DFT results

r2SCAN ΔSCF on r2SCAN+rVV10 geometries run on pristine Rh(111), Cl atom (in Cl5W; bonded to W) of reacted WCl6 (split into Cl5W (on Rh) and Cl (on Rh)), adsorbate coverage of 1.01 per nm² (remark: not checked against measurements; other products may be lower) finished: initial-state part of the Cl 2p3/2 shift (relative to Cl bonded to W in gaseous WCl6, after adding the adsorbate-free surface's work function) = -1.16 eV
r2SCAN ΔSCF on r2SCAN+rVV10 geometries run on bare NiAl(110), Cl atom (bonded to Mo) of intact adsorbed MoOCl4, coverage 1.08 per nm² (remark: not checked against measurements; may be in another magnetic state; at best metastable, as a reacted form is lower) finished: initial-state part of the Cl 2p3/2 shift (relative to Cl bonded to Mo in gaseous MoOCl4, after adding the adsorbate-free surface's work function) = -1.27 eV
r2SCAN ΔSCF on r2SCAN+rVV10 geometries run on TiN(111), with a full layer of O in the places of the next N, and H on one O in three, Cl atom (bonded to Ti of the surface) of adsorbed atomic Cl, coverage 1.08 per nm² (remark: not checked against measurements; an idealized termination; a bond of the surface opens) finished: initial-state part of the Cl 2p3/2 shift (relative to Cl bonded to H in gaseous HCl, after adding the adsorbate-free surface's work function) = -0.98 eV
r2SCAN ΔSCF on r2SCAN+rVV10 geometries run on H/Si(100)-(2×1) (1 ML, one H per dimer atom), Cl atom (in Cl3Hf; bonded to Hf; one of 3 alike) of the adsorbed product of the step Si-H* + HfCl4 → Si-HfCl3* + HCl, adsorbate coverage of 0.85 per nm² (remark: not checked against measurements; the product may have lower forms) finished: initial-state part of the Cl 2p3/2 shift (relative to Cl bonded to Hf in gaseous HfCl4) = -0.15 eV